DFT results

Compound	Space group	Theory	Result
Ni7Ge4	Cmcm, orthorhombic	DFT (r2SCAN)	density 8.88 g/cm3; energy relative to the most stable decomposition products 18 meV atom⁻¹; cohesive energy (E_coh) 4.62 eV atom⁻¹; D(E_F) 0.59 per eV per atom
YAu3Ga	Pnma	DFT (r2SCAN)	average volume per atom 19 Å^3/atom
HfNbNi6	Pmm2	DFT (r2SCAN)	shear modulus 79 GPa; modulus of elasticity in tension 211 GPa
molybdenum tetraphosphide	C2/c, monoclinic	DFT (PBEsol)	average volume per atom 16 Å^3/atom
CuGeAsTe	Pmn21	DFT (r2SCAN)	ΔH_f -0.1 eV atom⁻¹
GaTi2N MAX phase	-	the RPA on formation and cohesion (on r2SCAN's orbitals)	cohesive energy in the random-phase approximation 5.39 eV atom⁻¹
CdRuY4	F-43m, cubic	DFT (r2SCAN)	ΔH_f -0.3 eV atom⁻¹
(100) V8Y7LaO32 surface	I-4, tetragonal	DFT (r2SCAN)	surface energy per unit area 1.4 J/m^2
BeHg2Te3	Cc, monoclinic	hybrid DFT (HSE06)	calculated energy band gap 1.2 eV
ReMoV2	Fm-3m, cubic	DFT (r2SCAN)	average volume per atom 14 Å^3/atom
V7Ta3Si6	P-62m, hexagonal	DFT (r2SCAN)	ΔH_f -0.6 eV atom⁻¹
Ruddlesden-Popper Sr3Mo2O7	I4/mmm	DFT (PBEsol)	total magnetic moment per atom 0.0 μ_B/atom